Calculated properties

compound; system; method; remark; result
gaseous RuF(CO); name: carbonylfluororuthenium; ωB97X-D3(BJ); -; "distance between Ru and F 1.943 angstrom; distance between Ru and C 1.907 angstrom; C-Ru-F bond angle 180 deg"
gaseous RuF(CO)3; name: tricarbonylfluororuthenium; ωB97X-D3(BJ); -; "distance between Ru and F 1.971 angstrom; min. Ru-C distance (centre to ligand) 1.872 angstrom; maximum Ru–C distance (central atom to ligand) 1.980 angstrom; smallest C–Ru–C bond angle 91 deg; θ_max(C–Ru–C) 178 deg; minimum C-Ru-F angle 89 deg"
RuHF4···Al(CH3)2F product complex formed by gas-phase ligand exchange between RuF5 and AlH(CH3)2; S = 3/2; ωB97X-V; -; "interatomic distance R(Ru-F) for the bond cleaved during the reaction 3.73 angstrom; Mayer bond order (MBO) of the Ru–F bond cleaved during the reaction 0.00; interatomic distance R(Al-H) for the bond cleaved during the reaction 3.22 angstrom; Mayer bond order (MBO) of the Al–H bond cleaved during the reaction 0.00; r_Ru–H (bond formed during the reaction) 1.53 angstrom; MBO(Ru–H) for the bond formed during the reaction 0.97"
the gas-phase ligand exchange RuF5 + Si2H6 → RuHF4 + SiH3SiH2F; -; ωB97X-D3(BJ); -; "first reactant's reacting Ru–F bond length 1.83 angstrom; MBO(Ru–F) for the reacting bond in the first reactant 0.89; Hirshfeld charge q_Ru in reactant 1 1.02 e; length of the reacting Si–H bond in the second reactant 1.49 angstrom; MBO(Si–H) for the reacting bond in the second reactant 0.95; Si Hirshfeld charge (reaction site, second reactant) 0.2 e"
prereaction complex for the ligand exchange RuOF4(g) + AlCl3(g) → RuOClF3(g) + AlCl2F(g); singlet state; ωB97X-D3(BJ); -; "interatomic distance R(Ru-F) for the bond cleaved during the reaction 1.96 angstrom; Mayer bond order (MBO) of the Ru–F bond cleaved during the reaction 0.49; interatomic distance R(Al-Cl) for the bond cleaved during the reaction 2.11 angstrom; Mayer bond order (MBO) of the Al–Cl bond cleaved during the reaction 1.12; r_Ru–Cl (bond formed during the reaction) 3.53 angstrom; MBO(Ru–Cl) for the bond formed during the reaction 0.07"
metathesis reaction RuOF4 + AlH3 → RuH(O)F3 + AlH2F in the gas phase; -; ωB97X-D3(BJ); -; "first reactant's reacting Ru–F bond length 1.83 angstrom; MBO(Ru–F) for the reacting bond in the first reactant 0.83; Hirshfeld charge q_Ru in reactant 1 1.00 e; length of the reacting Al–H bond in the second reactant 1.59 angstrom; MBO(Al–H) for the reacting bond in the second reactant 0.95; Al Hirshfeld charge (reactant 2) 0.49 e"
the transition state of the gas-phase protolysis RuF5 + N2H4 → Ru(NH2NH)F4 + HF; quartet path; ωB97X-D3(BJ); -; "breaking Ru–F bond length 2.11 angstrom; Mayer bond order of the breaking Ru–F bond 0.35; breaking H–N bond length 1.40 angstrom; Mayer bond order of the breaking H–N bond 0.30; Ru-N distance (forming bond) 2.82 angstrom; Mayer bond order between the bond-forming Ru and N atoms 0.13"
Ru(C2H5)F4···Zn(C2H5)F product complex formed by gas-phase ligand exchange between RuF5 and Zn(C2H5)2; S = 3/2; ωB97X-V; spin-contaminated; "interatomic distance R(Ru-F) for the bond cleaved during the reaction 4.76 angstrom; Mayer bond order (MBO) of the Ru–F bond cleaved during the reaction 0.00; interatomic distance R(Zn-C) for the bond cleaved during the reaction 3.89 angstrom; Mayer bond order (MBO) of the Zn–C bond cleaved during the reaction 0.00; r_Ru–C (bond formed during the reaction) 2.02 angstrom; MBO(Ru–C) for the bond formed during the reaction 1.06"
the gas-phase silylation RuOF4 + SiH4 → RuO(SiH3)F3 + HF; -; ωB97X-D3(BJ); -; "first reactant's reacting Ru–F bond length 1.83 angstrom; MBO(Ru–F) for the reacting bond in the first reactant 0.83; Hirshfeld charge q_Ru in reactant 1 1.00 e; length of the reacting H–Si bond in the second reactant 1.48 angstrom; MBO(H–Si) for the reacting bond in the second reactant 0.96"
gaseous RuF⁺; quintet, cation of: ruthenium monofluoride; ωB97X-D3(BJ); -; distance between Ru and F 1.818 angstrom
gas-phase formation of Ru(NH2NH)F4 and HF from RuF5 and N2H4 by protonolysis; -; ωB97X-D3(BJ); -; "first reactant's reacting Ru–F bond length 1.83 angstrom; MBO(Ru–F) for the reacting bond in the first reactant 0.89; Hirshfeld charge q_Ru in reactant 1 1.02 e; length of the reacting H–N bond in the second reactant 1.02 angstrom; MBO(H–N) for the reacting bond in the second reactant 0.99"
metathesis reaction RuOF4 + Al(CH3)3 → RuO(CH3)F3 + Al(CH3)2F in the gas phase; -; ωB97X-D3(BJ); -; "first reactant's reacting Ru–F bond length 1.83 angstrom; MBO(Ru–F) for the reacting bond in the first reactant 0.83; Hirshfeld charge q_Ru in reactant 1 1.00 e; length of the reacting Al–C bond in the second reactant 1.96 angstrom; MBO(Al–C) for the reacting bond in the second reactant 1.05; Al Hirshfeld charge (reactant 2) 0.59 e"
gaseous RuF(CO)3⁻; singlet, anion of: tricarbonylfluororuthenium; ωB97X-D3(BJ); -; "distance between Ru and F 2.013 angstrom; min. Ru-C distance (centre to ligand) 1.822 angstrom; maximum Ru–C distance (central atom to ligand) 1.896 angstrom; smallest C–Ru–C bond angle 88 deg; θ_max(C–Ru–C) 139 deg; minimum C-Ru-F angle 96 deg"
gaseous RuF(CO)4⁻; singlet, anion of: tetracarbonylfluororuthenium; ωB97X-D3(BJ); -; "distance between Ru and F 2.069 angstrom; min. Ru-C distance (centre to ligand) 1.847 angstrom; maximum Ru–C distance (central atom to ligand) 1.938 angstrom; smallest C–Ru–C bond angle 92 deg; θ_max(C–Ru–C) 120 deg; minimum C-Ru-F angle 87 deg"